Calculated properties

LC-ωPBE predicts that FeLu3O6 (Cmc21) has a calculated band gap of 9.43 eV.